Computed values

Task: estimate the harmonic transition-state theory on rev-vdW-DF2 result for the conversion of adsorbed BH3 to adsorbed BH2 plus adsorbed hydrogen on Rh(111) covered beforehand by 1.3 hfac per nm² (1.57 nm² cell, hfac: hexafluoroacetylacetonate) (remark: this method missed its lab check on clean surfaces' barriers; any barrier to entering the layer is left out).
Answer: base-10 logarithm of the reaction probability per incident gas molecule at 300 °C, if not blocked by the layer 0.0

Task: estimate the harmonic transition-state theory on optB88-vdW//rev-vdW-DF2 result for the reaction Mo(PhEt)2* → Mo(PhEt)* + PhEt* on Mo(110) precovered with 9.1 NH per nm² (1.75 nm² cell, PhEt: ethylbenzene) (remark: the same calculation in rev-vdW-DF2 missed its lab check on clean surfaces' barriers; the layer has a lower arrangement that the search missed; the path may rise further; only an estimate, as no saddle converged; may be too fast, as any rise to the separated fragments isn't counted).
Answer: base-10 logarithm of the reaction probability per incident gas molecule at 300 °C, if not blocked by the layer -10.3

Q: What does harmonic transition-state theory on optB88-vdW//rev-vdW-DF2 give for N(CH3)3 release from AlH3(N(CH3)3)* on Ru(0001) precovered with 11.8 F per nm², leaving AlH3* and N(CH3)3* (periodic surface cell of 1.02 square nanometres) (remark: the same calculation in rev-vdW-DF2 missed its lab check on clean surfaces' barriers; any barrier to entering the layer is left out; only an estimate, as no saddle converged; may be too fast, as any rise to the separated fragments isn't counted)?
A: The base-10 logarithm of the reaction probability per incident gas molecule at 300 °C, if not blocked by the layer is 0.0.